With rev-vdW-DF2, we obtain for the reaction Co(acac)3* → Co(acac)2* + acac* on Si-terminated CoSi2(111) precovered with 4.0 Si per nm² (1.49 nm² cell, acac: acetylacetonate) (remark: this method missed its lab check on clean surfaces' barriers; DFT didn't follow the whole path) an activation barrier from the adsorbed reactant of 0.19 eV and an energy of the transition state relative to the gas-phase reactant of -1.06 eV.